| Compound | Space group | Method | Result | experiment |
|---|---|---|---|---|
| BeSi2S | R3m | DFT-r2SCAN | crystal density 2.27 g/cm³; ΔE vs. competing phases 269 meV/atom; atomisation energy per atom 4.36 eV atom⁻¹ | - |
| TaSnS2 | P6_3/mmc | DFT-r2SCAN | crystal density 7.19 g/cm³; ΔE vs. competing phases 2 meV/atom; atomisation energy per atom 5.23 eV atom⁻¹; D(E_F) 0.25 per eV per atom | density 7.31 g/cm³ (density from cell, neutron powder diffraction) |
| NiBe3 | P3m1 | DFT-r2SCAN | crystal density 4.36 g/cm³; ΔE vs. competing phases 28 meV/atom; atomisation energy per atom 4.28 eV atom⁻¹; D(E_F) 0.27 per eV per atom | - |
| BAsO3 | Cc | DFT-r2SCAN | crystal density 3.12 g/cm³; atomisation energy per atom 5.39 eV atom⁻¹ | - |
| WTi2O6 | Cm | r2SCAN+U | crystal density 6.37 g/cm³; ΔE vs. competing phases 17 meV/atom | - |
| Nb3Ag4Sr2O10 | P-42m | r2SCAN+rVV10 | crystal density 6.27 g/cm³; atomisation energy per atom 5.82 eV atom⁻¹; D(E_F) 0.08 per eV per atom | - |
| FeNaS2 | C2/c | DFT-r2SCAN | crystal density 2.73 g/cm³; ΔE vs. competing phases 5 meV/atom; atomisation energy per atom 3.82 eV atom⁻¹ | - |
| LaMo2Si2C | P4/mmm | DFT-r2SCAN | crystal density 6.74 g/cm³; ΔE vs. competing phases -41 meV/atom; atomisation energy per atom 5.87 eV atom⁻¹; D(E_F) 0.46 per eV per atom | - |
| Zr2As3Se | P4mm | DFT-r2SCAN | crystal density 6.89 g/cm³; ΔE vs. competing phases 37 meV/atom; atomisation energy per atom 4.83 eV atom⁻¹; D(E_F) 0.20 per eV per atom | - |
| Ca10Sr5Li2Si4S18 | R-3m | r2SCAN+rVV10 | crystal density 2.83 g/cm³; ΔE vs. competing phases 50 meV/atom; atomisation energy per atom 4.87 eV atom⁻¹ | - |
| ReSi | P-6m2 | DFT-r2SCAN | crystal density 12.53 g/cm³; ΔE vs. competing phases 142 meV/atom; atomisation energy per atom 6.31 eV atom⁻¹; D(E_F) 0.25 per eV per atom | ReSi (P213): density 13.04 g/cm³ (X-ray) |
| Ac2BiO2 | Cmce | r2SCAN+rVV10 | crystal density 8.94 g/cm³; ΔE vs. competing phases -111 meV/atom; atomisation energy per atom 6.08 eV atom⁻¹ | - |
| Rb4Cs2O | I4/mmm | DFT-r2SCAN | crystal density 2.11 g/cm³; ΔE vs. competing phases 36 meV/atom; atomisation energy per atom 1.49 eV atom⁻¹; D(E_F) 0.59 per eV per atom | - |
| Mn4AsTe3 | P-43m | DFT-r2SCAN | crystal density 4.81 g/cm³; ΔE vs. competing phases 135 meV/atom; atomisation energy per atom 3.26 eV atom⁻¹; D(E_F) 0.51 per eV per atom | - |
| Ta2O3F3 | Pmna | DFT-r2SCAN | crystal density 6.24 g/cm³; atomisation energy per atom 6.61 eV atom⁻¹; D(E_F) 0.209 per eV per atom | - |
| PbTl4Pd3Na | P6/mmm | DFT-r2SCAN | crystal density 10.29 g/cm³; ΔE vs. competing phases 72 meV/atom; atomisation energy per atom 2.88 eV atom⁻¹; D(E_F) 0.52 per eV per atom | - |
| Zn2Mn2GeO8 | C2/m | DFT-r2SCAN | crystal density 5.50 g/cm³; ΔE vs. competing phases 21 meV/atom; atomisation energy per atom 4.63 eV atom⁻¹ | - |
| ScNiAs | F-43m | DFT-r2SCAN | crystal density 6.10 g/cm³; ΔE vs. competing phases 7 meV/atom; atomisation energy per atom 4.93 eV atom⁻¹ | - |
| Ta3FeBi2O12 | Pc | r2SCAN+U | crystal density 8.79 g/cm³; ΔE vs. competing phases 20 meV/atom | - |
| Li2Si2O5 | P2_1/c | DFT-r2SCAN | crystal density 2.56 g/cm³; ΔE vs. competing phases 37 meV/atom; atomisation energy per atom 5.76 eV atom⁻¹ | Li2Si2O5 (phase not stated): density 2.454 g/cm³ |
| Co4Mn3Hf | P4/mmm | DFT-r2SCAN | crystal density 9.55 g/cm³; ΔE vs. competing phases 44 meV/atom; atomisation energy per atom 4.59 eV atom⁻¹; D(E_F) 0.58 per eV per atom | - |
| AgCuLi4Sb2 | P2/m | r2SCAN+rVV10 | crystal density 4.92 g/cm³; ΔE vs. competing phases 33 meV/atom; atomisation energy per atom 2.89 eV atom⁻¹; D(E_F) 0.08 per eV per atom | - |
| InMg2PSe2 | P3m1 | r2SCAN+rVV10 | crystal density 3.75 g/cm³; ΔE vs. competing phases 55 meV/atom; atomisation energy per atom 3.58 eV atom⁻¹ | - |
| BiNdTe | P4/nmm | r2SCAN+rVV10 | crystal density 8.52 g/cm³; ΔE vs. competing phases -77 meV/atom; D(E_F) 0.15 per eV per atom | - |